DFT results

With r²SCAN+SOC, we obtain for Mg4RhPd2Au(11-20) surface [R-3m] (11.1 Å film) a mean density of states in a window of roughly ±0.2 eV centred on E_F of 0.357 states/eV per atom.
Calculations on Ba3InS4Cl [I4/mcm] with TASK yield a theoretical widest gap in the density of states around E_F of 4.146 eV and a theoretical highest occupied to lowest unoccupied eigenvalue gap of 4.146 eV.
With HISS, we obtain for YNi4Ga2Al(10-10) surface [R-3m] (5.8 Å film) (remark: doubtful: it includes the strain energy of another functional's geometry) a specific surface energy of 1.8 J/m².
Calculations on ordered BeHg0.5Zn0.5S2(010) surface [Cm] (9.2 Å film) with HSE06 hybrid DFT yield a CBM depth below vacuum of 3.3 eV.
With rMS-RPBEl, we obtain for an I-for-S substitution (site 3 of 6) in HfTaSnS6 [P3m1] (1 in 24) a mean density of states in a window of roughly ±0.4 eV centred on E_F of 0.323 states/eV per atom.
With r²SCAN+SOC, we obtain for a neutral C interstitial defect in CaPt6B2 [P-31m] (27-atom cell) a mean density of states in a window of roughly ±0.4 eV centred on E_F of 0.257 states/eV per atom.
With HSE06 hybrid DFT, we obtain for As substituting for S in CuAlSTe [I212121] (1 in 8) (remark: doubtful: it includes the strain energy of another functional's geometry) a ΔE_sub of 2.0 eV.
Calculations on ordered Zr2Se0.5S0.5 [C2/m] with PET-OMAD-S (machine-learned potential) yield an atomic volume of 20 A^3/atom.
Calculations on Y2LuNi3In3 [Amm2] with MACE-MPA-0 (machine-learned potential) yield a shear sound speed (polycrystalline) of 2.172 km s⁻¹ and a θ_D^el of 265.4 K.
With HSEsol, we obtain for InGaAl2S6 [C2/c] a theoretical widest gap in the density of states around E_F of 2.329 eV and a theoretical highest occupied to lowest unoccupied eigenvalue gap of 2.329 eV.
With r²SCAN+D3(BJ), we obtain for a sheet of V2SnPt2Se10 [Cm] (2 layers) a net magnetic moment μ of 0.1 μB/atom.
Calculations on a Rb-for-Sr substitution in Sr2CoTaO6 [Fm-3m] (1 in 8) with mBJ yield a net magnetic moment of the simulation cell (spin only) of 1 μ_B and a highest spin moment of any atom of 0.059 μ_B.
With HSE06 hybrid DFT, we obtain for Au2AgInSb(11-20) surface [P3m1] (4.3 Å film) a mean density of states in a window of roughly ±0.2 eV centred on E_F of 0.147 states/eV per atom.
Calculations on a S-for-Cl substitution in Rb2NbCl6 [Fm-3m] (1 in 24) with r²SCAN+D3(BJ)-ATM yield a mean density of states in a window of roughly ±0.4 eV centred on E_F of 0.685 states/eV per atom.
With r²SCAN+rVV10, we obtain for MoCoGa(110) surface [F-43m] (5.9 Å film) a specific surface energy of 3.0 J/m².
With DFT (PBEsol), we obtain for Zn substituting for Ag in Cs4AgI3 [Cmmm] (1 in 4) a net magnetic moment of the simulation cell (spin only) of 1 μ_B.
With DFT-LDA, we obtain for the (010) surface of CrIr2Rh [Ama2] (9.3 Å film) a net magnetic moment μ of 0.2 μB/atom.
With MS-PBEl, we obtain for ordered MgIn0.8Al0.2(110) surface [P4/mmm] (4.5 Å film) an E_vac − E_F of 3.7 eV.
With HSEsol, we obtain for Cs2NaCrF6(110) surface [Fm-3m] (9.2 Å film) a highest spin moment of any atom of 2.583 μ_B.
With HISS, we obtain for PbSnS3(010) surface [Pnma] (3.9 Å film) a CBM depth below vacuum of 3.5 eV.
Calculations on RhAsP [P2_1/c] with r2SCAN meta-GGA yield a theoretical energy gap of 0.6 eV.
With PET-OMat-S (machine-learned potential), we obtain for a neutral vacancy on the Fe sublattice in HfFe2B2 [I4/mmm] (40-atom cell, from the pure elements) a formation enthalpy of 1.9 eV.
With HSE06 hybrid DFT, we obtain for a Ti-for-Ta substitution in Ta3Al2C [P4_132] (1 in 12) a theoretical highest occupied to lowest unoccupied eigenvalue gap of 0.000 eV.
Calculations on a Mo-for-Ti substitution (site 2 of 4) in Ti8Ta2C5 [P-1] (1 in 16) with DFT (PBEsol) yield a length of lattice vector a of 3.064 Å, a b-axis lattice constant of 5.933 Å, a unit-cell edge length c of 10.98 Å, an average of the 3 shortest interatomic distances from the doping site of 2.081 Å and a lattice volume change on a per-atom basis of -0.392 %.